Relaxed structures from a DFT study of interstitial Ti at the perfect screw dislocation in Si (Fd-3m)

They can include metastable forms and reference structures, such as a clean host or a free molecule. Learned potentials proposed many of the starting structures, and made any amorphous part.

The defect in the dipole's cell (Si576Ti, charge +2, net moment 0.5 μB), relaxed in r2SCAN:
577
Lattice="20.3435 -18.8596 1.9249 19.8426 18.8596 -1.9245 0 0 15.3992" pbc="T T T"
Si 28.888 9.818 -0.946
Si 13.283 8.967 -0.696
Si 26.657 9.069 -0.733
Si 13.276 6.611 -0.627
Si 15.504 9.768 -0.556
Si 24.412 13.01 -0.575
Si 17.761 5.872 -0.462
Si 24.434 5.921 -0.526
Si 19.973 9.037 -0.494
Si 22.193 9.843 -0.534
Si 15.506 12.125 -0.527
Si 22.19 12.202 -0.485
Si 19.978 6.68 -0.447
Si 17.724 12.929 -0.449
Si 17.787 3.518 -0.318
Si 17.708 15.285 -0.318
Si 19.917 16.102 -0.296
Si 15.731 0.362 -0.026
Si 39.067 0.384 0.004
Si 19.857 18.454 -0.048
Si 13.567 -0.454 0.05
Si 5.599 0.442 0.079
Si 24.647 -3.505 0.399
Si 13.501 -2.813 0.363
Si 28.781 0.524 0.409
Si 5.489 2.787 0.358
Si 34.53 3.487 0.385
Si 26.868 -2.697 0.544
Si 32.304 2.687 0.506
Si 11.316 -3.702 0.647
Si 7.719 3.512 0.608
Si 11.305 -6.021 0.724
Si 7.711 5.887 0.703
Si 29.147 -6.658 0.833
Si 29.999 6.714 0.893
Si 30.01 9.062 0.948
Si 9.052 -6.683 1.048
Si 9.925 6.655 1.048
Si 9.925 9.02 0.965
Si 31.355 -5.868 1.163
Si 31.347 -3.48 1.24
Si 27.752 6.019 1.184
Si 12.158 9.772 1.18
Si 25.544 9.848 1.24
Si 12.201 2.677 1.35
Si 27.674 3.702 1.32
Si 14.407 5.843 1.342
Si 25.545 12.214 1.3
Si 6.764 -2.663 1.379
Si 16.63 6.639 1.438
Si 23.319 6.706 1.41
Si 16.627 8.995 1.383
Si 23.317 9.064 1.374
Si 18.846 9.801 1.43
Si 14.38 12.914 1.38
Si 4.547 -3.486 1.499
Si 33.586 -2.785 1.51
Si 14.421 3.485 1.493
Si 21.1 5.901 1.484
Si 18.841 12.157 1.47
Si 21.058 12.965 1.462
Si 10.284 -0.55 1.604
Si 18.91 2.733 1.64
Si 25.516 2.786 1.562
Si 21.12 3.544 1.622
Si 21.034 15.319 1.601
Si 33.501 -0.438 1.804
Si 23.327 -0.387 1.927
Si 2.202 0.416 1.903
Si 12.402 0.353 1.885
Si 18.985 0.382 1.907
Si 25.49 0.426 1.861
Si 35.721 0.364 1.911
Si 16.778 -0.432 1.956
Si 6.678 -0.338 2.027
Si 19.166 -16.124 2.183
Si 21.375 -15.306 2.202
Si 21.276 -3.543 2.211
Si 16.829 -2.786 2.19
Si 21.35 -12.95 2.335
Si 19.089 -6.7 2.342
Si 14.617 -3.588 2.294
Si 23.486 -2.728 2.259
Si 35.66 2.707 2.26
Si 4.365 3.575 2.284
Si 16.887 -12.216 2.377
Si 23.568 -12.147 2.41
Si 16.878 -9.858 2.429
Si 23.567 -9.789 2.442
Si 19.099 -9.057 2.385
Si 14.631 -5.943 2.426
Si 21.307 -5.897 2.352
Si 14.665 -13.015 2.475
Si 25.791 -6.627 2.514
Si 10.153 -2.773 2.515
Si 12.411 -9.085 2.634
Si 25.787 -8.982 2.579
Si 12.415 -6.737 2.637
Si 28.041 -3.493 2.583
Si 31.155 3.493 2.564
Si 28.027 -5.861 2.701
Si 8.814 2.869 2.654
Si 31.151 5.856 2.715
Si 8.711 0.563 2.932
Si 28.773 0.563 2.896
Si 28.885 9.848 2.922
Si 7.934 -5.865 3.04
Si 11.057 5.85 3.04
Si 32.505 -6.732 3.088
Si 28.907 2.873 3.105
Si 7.945 -3.496 3.157
Si 30.25 -2.763 3.208
Si 11.06 3.483 3.183
Si 13.28 6.636 3.226
Si 26.647 6.729 3.168
Si 13.275 8.999 3.154
Si 26.656 9.085 3.151
Si 24.428 5.937 3.338
Si 15.504 9.773 3.289
Si 22.191 9.836 3.314
Si 15.502 12.127 3.312
Si 24.409 12.998 3.264
Si 34.714 -3.589 3.426
Si 17.754 5.866 3.386
Si 19.973 6.674 3.399
Si 19.97 9.031 3.353
Si 22.188 12.194 3.361
Si 17.719 12.934 3.4
Si 36.928 -2.787 3.542
Si 3.398 -2.719 3.48
Si 15.56 2.697 3.475
Si 17.776 3.509 3.529
Si 24.424 3.583 3.482
Si 17.7 15.291 3.529
Si 22.223 2.765 3.576
Si 19.91 16.104 3.557
Si 26.742 -0.347 3.747
Si 3.246 -0.379 3.819
Si 36.891 -0.434 3.781
Si 15.602 0.355 3.833
Si 22.28 0.414 3.838
Si 32.503 0.362 3.844
Si 39.093 0.383 3.832
Si 19.843 18.454 3.826
Si 13.377 -0.459 3.932
Si 20.094 -0.405 3.862
Si 5.41 0.436 3.897
Si 22.5 -16.094 4.101
Si 18.035 -15.343 4.136
Si 17.949 -3.571 4.129
Si 20.159 -2.758 4.108
Si 30.39 -0.552 4.147
Si 24.632 -3.493 4.244
Si 13.488 -2.803 4.213
Si 5.476 2.795 4.209
Si 34.524 3.489 4.248
Si 18.011 -12.986 4.281
Si 24.689 -12.931 4.336
Si 20.231 -12.18 4.27
Si 20.222 -9.822 4.312
Si 15.754 -6.726 4.338
Si 22.437 -6.66 4.301
Si 17.973 -5.926 4.262
Si 13.54 -12.238 4.446
Si 15.758 -9.083 4.371
Si 22.444 -9.019 4.353
Si 24.659 -5.854 4.396
Si 26.849 -2.674 4.363
Si 32.302 2.683 4.393
Si 26.911 -12.149 4.507
Si 13.539 -9.885 4.51
Si 26.911 -9.795 4.518
Si 11.256 -3.523 4.463
Si 7.66 3.685 4.495
Si 11.265 -5.897 4.562
Si 7.669 6.004 4.569
Si 29.148 -6.688 4.687
Si 30.02 6.658 4.706
Si 29.14 -9.045 4.763
Si 9.929 9.022 4.817
Si 30.019 9.022 4.777
Si 9.046 -6.653 4.915
Si 9.921 6.665 4.894
Si 31.399 -6.023 5.006
Si 27.798 5.906 5.041
Si 31.415 -3.704 5.07
Si 27.792 3.538 5.13
Si 12.158 9.769 5.06
Si 25.526 9.877 5.094
Si 6.774 -2.696 5.2
Si 12.212 2.649 5.228
Si 14.405 5.833 5.19
Si 16.626 8.996 5.231
Si 23.309 9.07 5.229
Si 25.529 12.231 5.158
Si 14.389 12.89 5.234
Si 4.554 -3.504 5.337
Si 14.43 3.47 5.348
Si 21.091 5.907 5.336
Si 16.629 6.637 5.289
Si 23.307 6.713 5.266
Si 18.848 9.801 5.278
Si 18.845 12.159 5.316
Si 21.064 12.968 5.309
Si 33.602 -2.821 5.358
Si 25.57 2.788 5.393
Si 21.044 15.326 5.446
Si 8.691 0.532 5.452
Si 18.897 2.735 5.49
Si 21.104 3.552 5.475
Si 33.676 -0.463 5.664
Si 6.573 -0.372 5.732
Si 18.962 0.382 5.736
Si 25.66 0.444 5.676
Si 16.773 -0.436 5.761
Si 23.444 -0.376 5.77
Si 2.204 0.413 5.803
Si 35.838 0.356 5.76
Si 12.299 0.324 5.88
Si 19.171 -16.126 6.022
Si 21.381 -15.315 6.046
Si 16.822 -2.787 6.03
Si 14.611 -3.594 6.139
Si 21.285 -3.532 6.065
Si 23.5 -2.719 6.116
Si 35.684 2.696 6.099
Si 4.362 3.574 6.139
Si 21.356 -12.958 6.183
Si 16.886 -12.212 6.23
Si 19.1 -9.052 6.238
Si 19.092 -6.695 6.196
Si 21.312 -5.889 6.205
Si 14.665 -13.014 6.331
Si 23.574 -12.156 6.259
Si 16.879 -9.854 6.282
Si 23.566 -9.799 6.291
Si 14.63 -5.949 6.267
Si 25.792 -9.018 6.422
Si 12.407 -6.73 6.438
Si 25.785 -6.656 6.357
Si 28.005 -3.51 6.398
Si 8.822 2.755 6.362
Si 31.136 3.484 6.44
Si 12.408 -9.087 6.453
Si 28.01 -5.876 6.541
Si 10.163 -2.882 6.509
Si 31.142 5.851 6.569
Si 30.371 -0.589 6.651
Si 10.265 -0.576 6.784
Si 28.893 9.812 6.758
Si 7.916 -5.857 6.905
Si 30.253 -2.896 6.911
Si 11.04 5.845 6.884
Si 32.507 -6.739 6.988
Si 7.915 -3.492 7.04
Si 11.028 3.477 7.007
Si 26.647 6.737 6.965
Si 13.283 8.965 7.006
Si 26.654 9.083 6.974
Si 28.918 2.783 7.058
Si 13.276 6.609 7.074
Si 15.504 9.765 7.143
Si 24.411 13.009 7.128
Si 17.76 5.875 7.24
Si 24.434 5.932 7.178
Si 19.971 9.038 7.208
Si 22.192 9.844 7.169
Si 15.507 12.122 7.17
Si 22.188 12.203 7.216
Si 17.725 12.927 7.25
Si 34.725 -3.622 7.268
Si 3.417 -2.722 7.322
Si 15.576 2.706 7.336
Si 24.442 3.577 7.309
Si 19.977 6.681 7.255
Si 36.928 -2.795 7.4
Si 22.231 2.766 7.411
Si 17.786 3.52 7.387
Si 17.709 15.282 7.378
Si 19.918 16.1 7.403
Si 32.409 0.301 7.534
Si 22.275 0.413 7.644
Si 3.377 -0.378 7.678
Si 20.071 -0.405 7.691
Si 26.652 -0.375 7.707
Si 36.886 -0.445 7.67
Si 15.731 0.363 7.676
Si 39.072 0.38 7.702
Si 19.858 18.452 7.652
Si 13.567 -0.453 7.751
Si 5.6 0.441 7.779
Si 28.769 0.56 7.919
Si 22.496 -16.093 7.959
Si 18.049 -15.341 7.98
Si 17.939 -3.566 7.976
Si 20.15 -2.756 7.954
Si 18.017 -12.987 8.127
Si 20.234 -12.181 8.116
Si 17.965 -5.923 8.111
Si 24.639 -3.507 8.095
Si 13.502 -2.812 8.064
Si 5.489 2.786 8.058
Si 34.537 3.465 8.081
Si 24.69 -12.931 8.196
Si 20.224 -9.824 8.16
Si 15.753 -9.083 8.222
Si 22.445 -9.022 8.201
Si 15.745 -6.725 8.189
Si 22.437 -6.664 8.151
Si 24.66 -5.866 8.242
Si 26.861 -2.701 8.228
Si 32.327 2.617 8.198
Si 13.53 -12.229 8.295
Si 11.316 -3.701 8.348
Si 7.719 3.51 8.308
Si 26.905 -12.131 8.406
Si 13.525 -9.865 8.356
Si 26.907 -9.782 8.396
Si 11.306 -6.021 8.425
Si 7.71 5.885 8.404
Si 29.143 -6.681 8.531
Si 29.143 -9.043 8.615
Si 30.028 6.656 8.57
Si 30.025 9.022 8.637
Si 9.925 9.016 8.668
Si 9.055 -6.687 8.752
Si 9.925 6.652 8.75
Si 31.361 -5.928 8.87
Si 31.364 -3.56 8.935
Si 27.712 3.713 8.901
Si 27.765 6.03 8.881
Si 12.16 9.76 8.889
Si 25.544 9.849 8.948
Si 14.406 5.844 9.045
Si 25.545 12.214 9.005
Si 6.763 -2.661 9.08
Si 12.2 2.677 9.051
Si 16.628 6.642 9.14
Si 23.321 6.707 9.114
Si 16.625 8.998 9.086
Si 23.317 9.065 9.077
Si 18.845 9.803 9.131
Si 14.386 12.9 9.085
Si 4.546 -3.486 9.201
Si 33.603 -2.861 9.191
Si 25.548 2.79 9.244
Si 14.419 3.485 9.195
Si 21.102 5.902 9.187
Si 18.84 12.159 9.172
Si 21.056 12.965 9.163
Si 10.284 -0.549 9.305
Si 18.915 2.734 9.344
Si 21.128 3.545 9.328
Si 21.032 15.32 9.302
Si 33.515 -0.535 9.427
Si 25.493 0.433 9.544
Si 23.327 -0.384 9.622
Si 35.717 0.34 9.598
Si 2.203 0.415 9.603
Si 12.402 0.354 9.586
Si 18.984 0.383 9.613
Si 16.778 -0.432 9.659
Si 6.677 -0.337 9.728
Si 19.173 -16.127 9.871
Si 21.379 -15.307 9.897
Si 21.276 -3.542 9.91
Si 16.829 -2.786 9.891
Si 35.687 2.69 9.939
Si 21.35 -12.952 10.035
Si 19.088 -6.702 10.042
Si 14.617 -3.59 9.994
Si 23.486 -2.726 9.956
Si 4.365 3.576 9.984
Si 16.884 -12.224 10.076
Si 23.568 -12.149 10.11
Si 16.876 -9.864 10.129
Si 23.566 -9.791 10.142
Si 19.098 -9.06 10.086
Si 14.631 -5.946 10.126
Si 21.307 -5.897 10.052
Si 14.661 -13.031 10.168
Si 25.788 -6.632 10.212
Si 10.153 -2.772 10.215
Si 31.186 3.445 10.237
Si 12.415 -9.092 10.33
Si 25.785 -8.986 10.278
Si 12.415 -6.743 10.336
Si 28.02 -3.511 10.268
Si 28.027 -5.877 10.398
Si 28.771 0.52 10.411
Si 8.812 2.869 10.355
Si 31.16 5.822 10.429
Si 8.71 0.564 10.633
Si 28.891 9.834 10.607
Si 7.933 -5.864 10.739
Si 28.887 2.877 10.713
Si 11.057 5.85 10.742
Si 32.51 -6.748 10.803
Si 7.945 -3.495 10.857
Si 30.245 -2.849 10.883
Si 11.059 3.483 10.885
Si 13.28 6.634 10.93
Si 26.661 6.712 10.872
Si 13.276 8.997 10.863
Si 26.664 9.072 10.853
Si 24.438 5.93 11.038
Si 15.504 9.776 10.996
Si 22.19 9.836 11.015
Si 15.501 12.131 11.025
Si 24.408 12.999 10.966
Si 34.724 -3.606 11.132
Si 17.754 5.866 11.087
Si 19.973 6.674 11.1
Si 19.969 9.032 11.054
Si 22.188 12.195 11.062
Si 17.719 12.936 11.103
Si 36.933 -2.795 11.242
Si 3.397 -2.719 11.181
Si 15.56 2.697 11.175
Si 17.776 3.509 11.229
Si 24.463 3.576 11.179
Si 17.699 15.292 11.236
Si 22.25 2.765 11.275
Si 19.909 16.105 11.259
Si 26.767 -0.354 11.403
Si 3.245 -0.378 11.52
Si 36.886 -0.442 11.479
Si 32.594 0.279 11.457
Si 15.601 0.354 11.534
Si 22.294 0.414 11.542
Si 39.09 0.38 11.53
Si 19.838 18.455 11.528
Si 13.377 -0.46 11.633
Si 20.102 -0.405 11.564
Si 5.408 0.438 11.598
Si 30.408 -0.615 11.663
Si 22.5 -16.094 11.8
Si 18.054 -15.35 11.827
Si 17.95 -3.571 11.829
Si 20.162 -2.757 11.808
Si 24.633 -3.488 11.94
Si 13.488 -2.804 11.912
Si 5.475 2.797 11.91
Si 34.608 3.495 11.934
Si 18.009 -12.992 11.98
Si 24.69 -12.93 12.036
Si 20.229 -12.182 11.97
Si 20.222 -9.823 12.012
Si 15.753 -6.73 12.038
Si 22.439 -6.658 12.001
Si 17.972 -5.928 11.962
Si 32.471 2.561 11.979
Si 13.541 -12.252 12.141
Si 15.756 -9.09 12.071
Si 22.445 -9.018 12.053
Si 24.662 -5.85 12.095
Si 26.855 -2.674 12.057
Si 26.911 -12.147 12.208
Si 13.535 -9.895 12.209
Si 26.912 -9.792 12.219
Si 11.256 -3.526 12.161
Si 7.659 3.687 12.195
Si 11.265 -5.901 12.259
Si 7.67 6.006 12.269
Si 29.148 -6.683 12.39
Si 30.022 6.663 12.402
Si 29.141 -9.042 12.465
Si 9.929 9.027 12.52
Si 30.016 9.025 12.47
Si 9.048 -6.663 12.606
Ti 30.2 1.777 12.583
Si 9.921 6.669 12.595
Si 31.398 -6.015 12.713
Si 27.821 5.868 12.739
Si 31.424 -3.69 12.784
Si 12.157 9.781 12.764
Si 25.529 9.872 12.792
Si 6.773 -2.695 12.899
Si 12.211 2.648 12.927
Si 27.832 3.483 12.875
Si 14.406 5.831 12.892
Si 16.626 8.996 12.934
Si 23.312 9.066 12.926
Si 25.531 12.227 12.856
Si 14.385 12.909 12.946
Si 4.553 -3.503 13.038
Si 14.429 3.468 13.048
Si 21.093 5.904 13.034
Si 16.628 6.637 12.989
Si 23.31 6.708 12.963
Si 18.848 9.801 12.979
Si 18.845 12.16 13.018
Si 21.064 12.969 13.01
Si 33.615 -2.825 13.065
Si 25.592 2.767 13.104
Si 21.044 15.327 13.147
Si 8.69 0.533 13.153
Si 18.903 2.733 13.186
Si 21.113 3.549 13.169
Si 33.667 -0.474 13.384
Si 6.572 -0.371 13.432
Si 18.966 0.381 13.434
Si 25.707 0.426 13.372
Si 16.776 -0.436 13.46
Si 23.472 -0.378 13.467
Si 35.833 0.348 13.458
Si 2.2 0.414 13.503
Si 12.297 0.323 13.579
Si 19.175 -16.129 13.722
Si 21.384 -15.314 13.746
Si 16.822 -2.787 13.73
Si 14.612 -3.595 13.838
Si 21.29 -3.532 13.765
Si 23.507 -2.72 13.818
Si 35.693 2.689 13.819
Si 4.361 3.576 13.84
Si 21.357 -12.957 13.883
Si 16.884 -12.216 13.932
Si 19.1 -9.053 13.938
Si 19.093 -6.695 13.895
Si 21.313 -5.889 13.904
Si 14.655 -13.009 14.039
Si 23.576 -12.152 13.959
Si 16.878 -9.857 13.982
Si 23.57 -9.793 13.991
Si 14.63 -5.951 13.965
Si 25.797 -9.007 14.122
Si 12.406 -6.732 14.137
Si 25.794 -6.641 14.057
Si 28.015 -3.474 14.097
Si 8.821 2.755 14.062
Si 12.406 -9.09 14.151
Si 28.02 -5.848 14.241
Si 10.162 -2.883 14.207
Si 31.007 3.595 14.244
Si 31.1 5.928 14.311
Si 30.383 -0.443 14.419
Si 10.264 -0.577 14.483
Si 7.916 -5.86 14.597
Si 30.256 -2.793 14.579
Si 11.04 5.845 14.583
Si 32.503 -6.722 14.698
Si 7.915 -3.495 14.735
Si 11.028 3.478 14.706
Si 26.649 6.716 14.66
Si 28.884 2.761 14.908
Si 34.718 -3.597 14.996
Si 3.417 -2.72 15.022
Si 15.577 2.704 15.033
Si 24.442 3.566 15.011
Si 36.927 -2.788 15.106
Si 22.231 2.762 15.108
Si 22.289 0.409 15.34
Si 32.437 0.369 15.259
Si 3.376 -0.376 15.378
Si 20.08 -0.406 15.387
Si 26.673 -0.373 15.431
Si 36.879 -0.438 15.378
Si 22.494 -16.091 15.662
Si 18.055 -15.343 15.683
Si 17.941 -3.566 15.675
Si 20.153 -2.757 15.653
Si 18.016 -12.988 15.829
Si 20.234 -12.181 15.815
Si 17.965 -5.923 15.81
Si 24.692 -12.927 15.896
Si 20.225 -9.824 15.86
Si 15.751 -9.083 15.922
Si 22.446 -9.02 15.901
Si 15.745 -6.724 15.888
Si 22.439 -6.663 15.85
Si 24.662 -5.863 15.944
Si 13.516 -12.227 16.009
Si 26.907 -12.125 16.105
Si 13.52 -9.862 16.058
Si 26.911 -9.773 16.095
Si 29.146 -9.025 16.314
